Computed values

Formula  Space group  Functional  Magnetic moment [μ_B/atom]
CuRuO4  Pnc2, no. 30  r²SCAN  0.00
LiCa2Al3  R-3m, no. 166  r²SCAN  0.00
Sc8As4S3  C2/m  r²SCAN  0.00
ordered Hf0.5Zr0.5O2  P21/c, no. 14  PBE0  0.00